First-principles data

Crystal, System, Theory, Nonlocal dispersion component of E_ads [eV]
F2 adsorbed on bare TiN(100), "coverage 0.86 per nm², reacted: split into 2 × F (on Ti), 1 F-F bond opened", r2SCAN+rVV10, -0.09